DFT results

compound; space group; system; functional; EA [eV]
CdI2-type magnesium diiodide; P-3m1; atomically thin sheet, layer number N = 1; PBE+D3(BJ); 2.70